First-principles data

With r2SCAN, we obtain for an O atom (bonded to 1 Ga and 2 Zn; to 1 Ga and 3 Zn without the defect; 2.63 Å from the defect) at an O vacancy holding one H (charge -1; as H on metal; the missing O was bonded to 2 Ga and 2 Zn; nearest metals Zn at 1.3 Å, Zn at 1.6 Å, Ga at 2.3 Å, In at 2.8 Å and Ga at 3.2 Å) in amorphous InGaZnO4 (cooled at 3 K/ps) (remark: not checked against measurements; a learned potential made the glass; it may ionize in a larger cell; metals trap two of the electrons, and in HSE06 such forms are almost never as stable as charge +1; without the cell's charged background, about 0.2 eV higher per unit of positive charge; with the core hole its sign may differ) an O 1s binding energy shift in the initial-state approximation, relative to the O mean in the pristine film of -0.13 eV and an initial-state chemical shift of the O 1s XPS binding energy from the same atom's defect-free value of -0.48 eV.